First-principles data

According to DFT (r2SCAN), Al₅N₂PSb₂ in Imm2 has a N(E) within ~0.2 eV of E_F of 0.273 states/eV per atom.

According to r2SCAN-L, Ru2Co3Ag in P4/mmm (remark: doubtful) has a N(E) within ~0.2 eV of E_F of 1.279 states/eV per atom.

According to vdW-DF3-opt1, CFeY₂Zn in P4/mmm has a N(E) within ~0.2 eV of E_F of 0.413 states/eV per atom.

At the DFT (r2SCAN) level, CoGa in P2₁3 shows a N(E) within ~0.2 eV of E_F of 0.776 states/eV per atom, a spin polarization near E_F of -56.33 % and a max. atomic spin moment m_s of 1.127 μ_B.

At the hybrid DFT (HSE06) level, HfSb₂ in P4/nmm (sheared by +6.75% between the [110] and [001] axes) shows a N(E) within ~0.2 eV of E_F of 0.272 states/eV per atom, a strain energy of 7.639 meV atom⁻¹ and a shear stress of 2.000 GPa.

According to DFT (r2SCAN), Co2SnGe2 in P-3m1 has a N(E) within ~0.2 eV of E_F of 0.500 states/eV per atom, a direction-averaged Drude plasma frequency of 2.779 eV, an in-plane Drude plasma frequency of 2.701 eV, a ħω_p,c of 2.930 eV, an orientation-averaged ρλ product of 20.88 10⁻¹⁶ Ω m² and an ab-plane ρ × λ of 29.37 10⁻¹⁶ Ω m².

At the DFT (r2SCAN) level, BaPd₂Sn in R-3m (lattice parameters set to BaRh₂Sn values) shows a N(E) within ~0.2 eV of E_F of 0.574 states/eV per atom and a ⟨v_F⟩ of 6.204 10⁵ m/s.

According to rMS-RPBEl, CuNiPdSi in I-4m2 has a N(E) within ~0.2 eV of E_F of 0.392 states/eV per atom and a ⟨v_F⟩ of 6.474 10⁵ m/s.

According to hybrid DFT (HSE06), AlIr₂SiSr₂ in P4mm (ε_biax = -4.5% in the (001) plane, all other strains zero) has a N(E) within ~0.2 eV of E_F of 0.506 states/eV per atom.

At the DFT (PBEsol) level, Cu5In in R32 shows a N(E) within ~0.2 eV of E_F of 0.296 states/eV per atom, a direction-averaged Drude plasma frequency of 7.888 eV, an in-plane Drude plasma frequency of 7.547 eV, a ħω_p,c of 8.530 eV, an orientation-averaged ρλ product of 8.546 10⁻¹⁶ Ω m² and an ab-plane ρ × λ of 9.229 10⁻¹⁶ Ω m².

According to DFT (PBEsol), CaFePtSi₂ in I-4m2 has a N(E) within ~0.2 eV of E_F of 0.430 states/eV per atom, a modulus of rigidity (Hill average) of 84.20 GPa, a Young's modulus (Voigt–Reuss–Hill average) of 209.0 GPa, a C11 of 243.3 GPa, a C12 of 93.01 GPa and a C13 of 79.31 GPa.

At the TASK level, HfNiRh₂ in P4/mmm shows a N(E) within ~0.2 eV of E_F of 0.994 states/eV per atom and a ⟨v_F⟩ of 3.298 10⁵ m/s.